DFT results

| crystal | symmetry | case | method | remark | surface energy per unit area [J/m2] |
|---|---|---|---|---|---|
| Co$_2$Ni$_4$Pt | No. 44 | (100) slab, 6.3 Å thick film | DFT-r2SCAN | - | 2.31 |
| C$_6$Ti$_5$Zr | No. 12 | (010) slab, 9.3 Å thick film | DFT (LDA) | doubtful: it includes the strain energy of another functional's geometry | 4.07 |
| BiInMgSn | No. 99 | (110) slab, 14.6 Å thick film | DFT-HSE06 | doubtful: it includes the strain energy of another functional's geometry | 0.36 |
| PPtY | No. 187 | (11$\bar{2}$0) slab, 12.2 Å thick film | PET-MAD-S 1.6 (machine-learned potential) | - | 1.52 |
| InSn$_2$ | No. 139 | (001) slab, 7.4 Å thick film | DFT-r2SCAN | - | 0.39 |
| Fe$_3$Pt$_2$ | No. 139 | (001) slab, 9.2 Å thick film | PET-OMat-S (machine-learned potential) | - | 2.43 |
| HgS$_2$Te$_3$Zn$_4$ | No. 160 | (11$\bar{2}$0) slab, 6.2 Å thick film | PET-MAD-S 1.6 (machine-learned potential) | - | 0.25 |
| orthorhombic BeSiN2 | Pna21 | (100) surface, 12.4 Å film | DFT-HSE06 | - | 2.61 |
| Al$_3$GaInSb$_5$ | No. 160 | (11$\bar{2}$0) slab, 8.8 Å thick film | r2SCAN+SOC | doubtful: it includes the strain energy of another functional's geometry | 0.55 |
| AgNiO2 | C2/c | (001) surface, 5.0 Å film | DFT-r2SCAN | - | 0.63 |
| CaCo$_4$Sn$_6$ | No. 121 | (001) slab, 4.6 Å thick film | r2SCAN+rVV10 | - | 1.40 |
| Mo$_2$V$_3$W$_3$ | No. 71 | (010) slab, 8.7 Å thick film | DFT-r2SCAN | - | 3.13 |